{"compound": "amorphous InGaZnO4 generated with a cooling rate of 270 K/ps", "system": "O atom (neighbours Ga at 1.83 Å (which has 4 O), Ga at 1.84 Å (4 O), In at 2.17 Å (5 O)), sample 6, generated by quenching, no defect introduced", "method": "r²SCAN", "remark": "not checked against measurements; a learned potential made the glass", "initial-state O 1s binding-energy shift (relative to its element's mean in the defect-free film) [eV]": 0.26}
{"compound": "a-InGaZnO (In:Ga:Zn = 1:1:2)", "system": "O atom (neighbours Zn at 1.90 Å (which has 3 O), Zn at 1.98 Å (4 O), Zn at 2.00 Å (4 O), In at 2.24 Å (6 O); 2.55 Å from the defect) at an O vacancy (charge +2; the missing O was bonded to 2 In and 2 Zn; nearest metals Zn at 2.1 Å, In at 2.1 Å, In at 2.5 Å, Zn at 2.7 Å and Zn at 3.3 Å)", "method": "r²SCAN", "remark": "not checked against measurements; a learned potential made the glass; without the cell's charged background, about 0.2 eV higher per unit of positive charge; with the core hole its sign may differ", "initial-state O 1s binding-energy shift (relative to its element's mean in the defect-free film) [eV]": 0.50, "initial-state O 1s binding-energy shift (relative to the same atom without the defect) [eV]": 0.66}
{"compound": "amorphous Ga-Zn oxide (Ga:Zn = 1:5)", "system": "interstitial H (charge -1; with two electrons trapped on metals)", "method": "r²SCAN", "remark": "not checked against measurements; a learned potential made the glass; without the cell's charged background, about 0.2 eV higher per unit of positive charge; with the core hole its sign may differ; some sites may ionize in a larger cell; most sites include a lasting rearrangement of the glass; most sites are probably less stable than at charge +1", "initial-state O 1s binding-energy shift (averaged over the O other than a hydroxyl's within 4 Å of the defect, relative to the same atoms without it, mean over 8 sites) [eV]": -0.05, "initial-state O 1s binding-energy shift (averaged over the O other than a hydroxyl's within 4 Å of the defect, relative to the same atoms without it, lowest of 8 sites) [eV]": -0.19, "initial-state O 1s binding-energy shift (averaged over the O other than a hydroxyl's within 4 Å of the defect, relative to the same atoms without it, highest of 8 sites) [eV]": 0.10}
{"compound": "amorphous In-Ga-Zn oxide (In:Ga:Zn = 3:1:2)", "system": "O atom (bonded to 3 Ga; 3.04 Å from the defect) at interstitial H (charge -1; as a hydroxyl; nearest metals Ga at 2.5 Å, In at 2.8 Å, Zn at 2.8 Å, Zn at 3.2 Å and Ga at 3.3 Å)", "method": "r²SCAN", "remark": "not checked against measurements; a learned potential made the glass; it may ionize in a larger cell; metals trap two of the electrons, and in HSE06 such forms are almost never as stable as charge +1; without the cell's charged background, about 0.2 eV higher per unit of positive charge; with the core hole its sign may differ", "initial-state O 1s binding-energy shift (relative to its element's mean in the defect-free film) [eV]": 0.81, "initial-state O 1s binding-energy shift (relative to the same atom without the defect) [eV]": 0.00}